DFT results

transition-state theory on r2SCAN+rVV10 run on TiN(111) capped by 1 ML O in the next-layer N positions, with one in three O bearing H, MoCl5 adsorbed on a full inhibitor layer of trimethoxy(propyl)silane (bound by Si(nPr)(OMe)3 + H* → SiC5H13O2* + CH4O; 1.8 per nm²), 1.62 nm² cell (remark: not checked against measurements; each molecule is taken to wait as the bound ion; the adsorbed precursor is ionized, so this holds only at about one per cell; with estimated vibrations) finished: Arrhenius E_des for intact molecular desorption at 400 °C = 1.94 eV, log10 of the frequency factor for molecular desorption in s⁻¹ at 400 °C = 16.8, log10(k_des/s⁻¹) for molecular desorption at 250 °C = -1.9, log10(k_des/s⁻¹) for molecular desorption at 400 °C = 2.3, log10(k_des/s⁻¹) for molecular desorption at 550 °C = 5.0
r2SCAN+rVV10 run on Si(100)-(2×1), with one OH and one H on each dimer, and every OH on the same side of the row, reaction O-H* + SiMe3(NMe2) → O-SiMe3* + HNMe2 (first ligand exchange), 1.18 nm² cell finished: zero-point vibrational contribution to the activation energy out of the adsorbed precursor state = 0.04 eV, ZPE correction to the transition state energy, referenced to the separated reactants = 0.05 eV, change in the pre-reaction adsorption energy on including ZPE = 0.00 eV, ΔZPE of reaction (separated reactants → separated products) = 0.06 eV
HSE06-D3(BJ)//r2SCAN+rVV10 run on exposed (100) plane of delta-phase ZnCl₂, reaction Zn* + Cl* + H(Me2amd)(g) → Zn(Me2amd)* + HCl(g) (Me2amd = N,N'-dimethylacetamidinate) at a top Zn atom (originally bonded to 4 Cl), 1.82 nm² cell (remark: not checked against measurements) finished: ΔE of ligand uptake = 0.35 eV
r2SCAN run on In-Ga-O in the amorphous phase (In:Ga at. ratio 1:1), In atom (bonded to 5 O; 2.62 Å from the defect) at interstitial H (charge -1; as a hydroxyl; nearest metals In at 2.6 Å, In at 2.7 Å, Ga at 2.8 Å, In at 2.8 Å and In at 3.0 Å) (remark: not checked against measurements; a learned potential made the glass; the structure isn't a minimum in HSE06; metals trap two of the electrons, and in HSE06 such forms are almost never as stable as charge +1; includes a lasting rearrangement of the glass; without the cell's charged background, about 0.2 eV higher per unit of positive charge; with the core hole its sign may differ) finished: initial-state indium 1s core-electron binding energy minus its mean value in the film without defects = 0.37 eV, initial-state In 1s core-level binding energy shift relative to the same atom in the defect-free structure = 0.40 eV
LC-ωPBE-D3(BJ)/SMD//B3LYP-D4 run on the aqueous oxidation of the Si-H bond of Si(OSiH3)(SiH3)2-H (a cluster model of silicon's native oxide) by peracetic acid, 3 further explicit waters, etchant at 1 mol/L, multistep oxidation (remark: this method missed its lab check) finished: ΔG‡(25 °C, largest rise from reactants or any earlier minimum) = 117.9 kJ mol⁻¹, common logarithm of the transition-state theory (TST) rate per bond per second in 1 molar etchant at 25 °C = -7.9
optB86b-vdW on r2SCAN geometries run on Ti (P63/mmc), dissolved Al (remark: the same calculation in r2SCAN missed its lab check on differences between solutes) finished: equilibrium activation enthalpy of vacancy-assisted diffusion, with its most stable site as the zero of energy = 2.97 eV
HSE06 run on Mg on In's site with added H near the interface of amorphous Al2O3 on amorphous In3GaZn2O8, 2.4 Å into the amorphous In3GaZn2O8 from interface 1 (remark: one site in one model; shallow levels aren't counted) finished: stable defect charge at EF − EV = 0, with EV that of a-In₃GaZn₂O₈ = 2 e, q at EF = E_CBM of amorphous In₃GaZn₂O₈ = 0.00 e
LAK on r2SCAN geometries run on 3C-SiC (F-43m) containing 3.0×10²¹ cm⁻³ of substitutional N_C (6.25% of the C sublattice), periodic array of neutral dopants, at the undoped r2SCAN lattice, no spin-orbit coupling (remark: not checked against measurements) finished: shift of the valence band maximum on doping, referenced to the host atomic cores = -0.143 eV, valence-band-edge spectral weight after doping = 95 %, N character of the VBM = 2.1 %, doping-induced conduction band edge shift (aligned at the host cores) = -0.173 eV, spectral weight PKm(k) of the conduction band edge state = 99 %, N share of the CB edge = 2.2 %
scalar-relativistic r2SCAN run on pair of neutral Li and Pd atoms in vacuum, lowest electronic state found finished: HOMO eigenvalue at an interatomic distance of 0.35 Å = -3.46 eV, HOMO eigenvalue at an interatomic distance of 0.4 Å = -3.49 eV, HOMO eigenvalue at an interatomic distance of 0.45 Å = -3.52 eV, HOMO eigenvalue at an interatomic distance of 0.5 Å = -3.55 eV, HOMO eigenvalue at an interatomic distance of 0.6 Å = -3.62 eV, HOMO eigenvalue at an interatomic distance of 0.7 Å = -3.67 eV
LAK + Boltzmann transport with a constant relaxation time run on K2Hg7 (P-3m1), r2SCAN structure (remark: the same calculation in r2SCAN missed its lab check on Hall coefficients for a constant mean free path) finished: ordinary Hall coefficient R0 at 295 K in a weak field parallel to a (negative for electron-like carriers) = -3.05 ×10⁻¹⁰ m³/C, low-field ordinary Hall coefficient RH at 295 K for B ∥ c = 4.70 ×10⁻¹⁰ m³/C, low-field ordinary Hall constant at 295 K, averaged over field directions (positive if hole-like) = -0.467 ×10⁻¹⁰ m³/C
ωB97M-V/C-PCM//B3LYP-D4 run on the aqueous cleavage of the Si-O bond of Si(OH)3-OHf(OH)3 (a cluster model of a silicate of Hf) by acid hydrolysis with H3O⁺, 3 further explicit waters, etchant at 1 mol/L, associative path (remark: this method missed its lab check; includes the metal's uptake of water; the metal may hold too few waters; forms with a further bridge, which can be much lower, were left out) finished: Gibbs free energy change from the separated reactants to the product complex at 25 °C = -59.3 kJ mol⁻¹
PW6B95-D3(BJ)//ωB97X-D3(BJ) run on gas-phase protolysis Ru(C2H5)Cp(CO)2 + HCOOH → Ru(HCOO)Cp(CO)2 + C2H6 (remark: the same calculation in ωB97M-V missed its lab check on activation energies; one step's saddle wasn't found in DFT) finished: singlet TS enthalpy at 298 K with respect to the isolated reactants (step 1 of 2) = 105.0 kJ mol⁻¹
ωB97M-V//ωB97X-D3(BJ) run on gas-phase dissociation SnH(OMe)⁺ → Sn(OMe)⁺ + H (remark: not checked against measurements) finished: 0 K dissociation energy = 0.50 eV
CCSD(T)//ωB97X-D3(BJ) run on gas-phase dissociative electron attachment e⁻ + GaMeBr → GaMe + Br⁻ (remark: not checked against measurements) finished: reaction threshold energy from thermochemistry at 0 K = -0.98 eV
r2SCAN run on 4H-SiC, Sc_Si–Hᵢ, 4H polytype, charge -2, Cs symmetry, local vibrational mode: the 2nd highest of 3 finished: change in harmonic wavenumber upon deuteration at the defect's H site = -328.9 cm-1, harmonic H/D frequency ratio with the defect's H replaced by D = 1.328
LAK on r2SCAN geometries run on amorphous InGaZnO4 (cooled at 3 K/ps), O atom (bonded to 3 In and 1 Zn; 2.70 Å from the defect) at interstitial H (charge +1; as a hydroxyl; nearest metals Zn at 2.4 Å, Zn at 2.5 Å, In at 2.6 Å, In at 2.8 Å and Ga at 3.3 Å) (remark: such values missed their lab check; a learned potential made the glass) finished: ¹⁷O quadrupolar coupling constant C_Q = -1.98 MHz
transition-state theory on ωB97M-V//r2SCAN+rVV10 run on a-SiO₂ with an OH site density of 4.1 sites/nm², reaction O-[C3H9Si]* + WF6 → O-WF5* + [C3H9Si]F at a full inhibitor layer of (dimethylamino)trimethylsilane (bound by SiMe3(NMe2) + H* → SiC3H9* + C2H7N; 2.8 per nm²), less one molecule per cell,, 1.45 nm² cell, gas at 10 Pa (remark: not checked against measurements; one patch of a glass that a learned potential made; the slab has a lower form; with estimated vibrations) finished: log10 of the first-order rate constant for reaction of the adsorbed species, in s⁻¹, at 400 °C = -0.9
harmonic transition-state theory on r2SCAN+rVV10//rev-vdW-DF2 run on elementary step *N(CH₃)₂ + *HCOOH → *HN(CH₃)₂ + *HCOO on the W(110) surface (remark: the same calculation in rev-vdW-DF2 missed its lab check on barriers) finished: lg(kf/s⁻¹) at 200 °C, site-normalised, unit coverages = 6.5, lg(kf/s⁻¹) at 300 °C, site-normalised, unit coverages = 7.6, lg(kf/s⁻¹) at 400 °C, site-normalised, unit coverages = 8.4, log10 of the backward rate constant in site⁻¹ s⁻¹ at 300 °C and unit coverages = 4.6
binary-encounter-Bethe (BEB) theory on Hartree-Fock orbitals with an ωB97M-V threshold run on gaseous Co(tBu-dad), name: (1,4-di-tert-butyl-1,4-diazabutadiene)cobalt (remark: not checked against measurements; its ionization threshold is unsure; Hartree-Fock's electronic state may differ from DFT's; a ground state's spin is unsure) finished: k_ion (Maxwellian electrons, kBT = 2 eV) = 2.7e-15 m³/s, k_ion (Maxwellian electrons, kBT = 3 eV) = 1.1e-14 m³/s, k_ion (Maxwellian electrons, kBT = 5 eV) = 5e-14 m³/s, k_ion (Maxwellian electrons, kBT = 10 eV) = 2.2e-13 m³/s
PBEsol ΔSCF on HSE06 geometries run on In-terminated InAs(001) capped with HfO₂, O atom (bonded to 3 Hf at 1.94 to 2.09 Å; 5.5 Å into the amorphous HfO2 from the interface) in a stack (remark: atoms' shifts narrowly missed their lab check; one small model of the interface) finished: core-level shift (CLS) of O 1s from its mean binding energy at interior sites of the amorphous HfO₂ = -0.09 eV, O 1s binding energy shift without final-state screening, measured from the average line inside the amorphous HfO₂ = -0.16 eV, total minus initial-state O 1s core-level shift (both relative to the mean line inside the amorphous HfO₂) = 0.07 eV
r2SCAN+rVV10 run on bare Mo(110), Ge atom (in GeH; bonded to H, and to 4 Mo of the surface) of reacted GeH4 (split into GeH (on Mo) and 3 × H (on Mo)), coverage 0.89 per nm² (remark: other products may be lower) finished: Ge–H bond length = 1.53 angstrom, distance from Ge to the nearest surface Mo atom = 2.50 angstrom, longest Ge–Mo bond length to the surface = 2.94 angstrom, vertical offset Δz from the highest non-H atom of the pre-adsorption surface = 1.9 angstrom
binary-encounter-Bethe (BEB) theory on Hartree-Fock orbitals with an ωB97M-V threshold run on gaseous SnClI2, name: chlorodiiodotin (remark: not checked against measurements) finished: electron-impact total ionization cross section (TICS) at 70 eV = 16.6 Å², electron-impact total ionization cross section (TICS) at 100 eV = 15.2 Å², electron-impact total ionization cross section (TICS) at 200 eV = 11.1 Å², electron-impact total ionization cross section (TICS) at 500 eV = 6.09 Å², electron-impact total ionization cross section (TICS) at 1000 eV = 3.59 Å²
scalar-relativistic ωB97M-V run on pair of neutral In and I atoms in vacuum, lowest electronic state found, relative to the separate atoms (remark: not checked against measurements) finished: potential energy of interaction with the atoms 0.35 Å apart = 9486.8 eV, potential energy of interaction with the atoms 0.4 Å apart = 6626.4 eV, potential energy of interaction with the atoms 0.45 Å apart = 4812.2 eV, potential energy of interaction with the atoms 0.5 Å apart = 3570.5 eV, potential energy of interaction with the atoms 0.6 Å apart = 2023.6 eV, potential energy of interaction with the atoms 0.7 Å apart = 1186.5 eV
PBE0-D3(BJ)/SMD//B3LYP-D4 run on HF-assisted hydrolysis of the Si–O bond in the SiO₂ cluster model SiF₃-OSiH₃ in aqueous solution, 3 further explicit waters, etchant at 1 mol/L, associative path (remark: this method missed its lab check) finished: Gibbs free energy barrier at 25 °C (largest rise from the reactants or any preceding minimum, including off-path minima) = 49.2 kJ mol⁻¹, common logarithm of the transition-state theory (TST) rate per bond per second in 1 molar etchant at 25 °C = 4.2
r2SCAN+rVV10 run on GeO₂ with an amorphous structure, reaction Ge-O + H2 → Ge-H + H-O of one molecule with one Ge-O bond, at one 1.76 Å bond picked as typical, with the attacked Ge bonded to 4 O, and the leaving O to 2 Ge at an angle of 126° to the bond, before the molecule comes (remark: a learned potential made the glass) finished: partial charge of the attacked germanium from Bader analysis = 2.48 e, Bader charge on the leaving O atom = -1.26 e
r2SCAN-D4//ωB97X-D3(BJ) run on gas-phase ion-pair formation e⁻ + YMe2 → YMe⁺ + CH3⁻ + e⁻ (remark: not checked against measurements) finished: reaction threshold energy from thermochemistry at 0 K = 8.56 eV
rev-vdW-DF2 run on RhH(PF₃)₄(ads) on Rh(111) (remark: this method missed its lab check on binding energies; an adsorbed state has a lower form, perhaps behind a barrier) finished: free energy of adsorption with harmonic vibrational contributions at 200 °C and 10 Pa = 0.32 eV, free energy of adsorption with harmonic vibrational contributions at 300 °C and 10 Pa = 0.63 eV, free energy of adsorption with harmonic vibrational contributions at 400 °C and 10 Pa = 0.94 eV
PBE0-D3(BJ)/SMD//B3LYP-D4 run on the aqueous cleavage of the Si-Si bond of SiH2(OH)-Si(SiH3)3 (a cluster model of silicon) by HF, 3 further explicit waters, etchant at 1 mol/L, associative path (remark: this method missed its lab check; in ωB97M-V/SMD it lies below a neighboring minimum, so is no barrier from that side; the vibrations don't confirm a saddle) finished: Gibbs energy change from the separated reactants to transition state 2 (Si–Si bond scission) at 25 °C = 51.1 kJ mol⁻¹
r2SCAN-D4//ωB97X-D3(BJ) run on gaseous SiH2ClI, name: chloroiodosilane finished: AIE = 9.62 eV
transition-state theory on r2SCAN+rVV10 run on disordered RuO₂/Ru(0001) with 3.8 OH nm⁻², a stand-in for ruthenium's native oxide, bis(dimethylamino)dimethylsilane adsorbed, 1.57 nm² cell, gas at 10 Pa (remark: not checked against measurements; includes a change of the surface's moments; includes a rearrangement of the surface; one patch of a glass that a learned potential made) finished: log10 of the equilibrium site occupancy (fraction of sites) by the intact molecule at 250 °C, neglecting reactions = -1.6
LDA run on wurtzite GaN with Zn on 25% of the cation sites and Ti on 25% of the cation sites, stress-free, one quasi-random Ga24Zn12Ti12N48 cell, single domain (remark: the same calculation in r2SCAN+rVV10 missed its lab check) finished: piezoelectric strain coefficient d33 = 6.2 pm/V, piezoelectric strain coefficient d31 = -2.8 pm/V, piezoelectric strain coefficient d15 = -3.2 pm/V, piezoelectric strain coefficient d33,f of a laterally clamped film, along c = 3.81 pm/V
r2SCAN+rVV10 run on a-SiCN:H (39 at.% H, Si₃₆N₂₂C₂₈H₅₄), reaction Si-C + H2O → Si-OH + H-C of one molecule with one Si-C bond, at one 1.85 Å bond picked as typical, with the attacked Si bonded to 1 H, 1 N and 2 C, and the leaving C to 1 H and 3 Si at angles of 106°, 110° and 116° to the bond (remark: barely checked against measurements; the glass is a bond-switching model; probably about 0.2 eV too low, to judge by coupled cluster on molecules) finished: energy of the activated complex relative to the free gas and the bare glass = 2.37 eV, energy barrier relative to the most stable pre-reaction complex at the bond = 3.03 eV